| Compound | Space group | Functional | Cohesive energy density (CED) from diffusion quantum Monte Carlo [eV/Å³] |
|---|---|---|---|
| LiBe3O5B | P21 | derived from r2SCAN and from diffusion Monte Carlo on cohesion (with LDA's fixed nodes) | 0.808 |